DFT results

- short-circuited Ru(0001)/Pca2_1-Hf0.5Zr0.5O2(111)/Ru(0001) heterostructure, 6 cation planes thick, ordered alloy, hcp Ru strained to fit the film, abrupt single-domain model, polarization counted from cubic fluorite, with W in place of all the outermost cations and 1 O added for each outermost cation at its top interface, polarized toward the top interface, at the interface that the polarization points away from: r2SCAN+rVV10 (remark: not checked against measurements; the film became distorted at an interface) N_contacts/A for Hf(film)–Ru(electrode) 15.5 per nm², minimum distance between Hf in the film and Ru in the electrode 2.99 angstrom, ⟨d⟩ of Hf(film)–Ru(electrode) contacts 3.42 angstrom